Cs9GdTe8 (I-4) / PBE / volume 58.5 Å³/atom
NaLi2AlF6 (P-1) / r²SCAN+rVV10 / volume 9.6 Å³/atom
ZnFe3O4 (C2/c) / r²SCAN+U / volume 10.2 Å³/atom
Si3O4Br2Cl2 (I41) / r²SCAN / volume 29.3 Å³/atom